According to r²SCAN-D4//ωB97X-D3(BJ), the gas-phase dissociation CoCl3 → CoCl2 + Cl (remark: not checked against measurements) has a D_0 of 2.53 eV.

According to ωB97M-V//ωB97X-D3(BJ), the gas-phase dissociation SiCl2I → SiCl2 + I (remark: not checked against measurements) has a D_0 of 1.18 eV.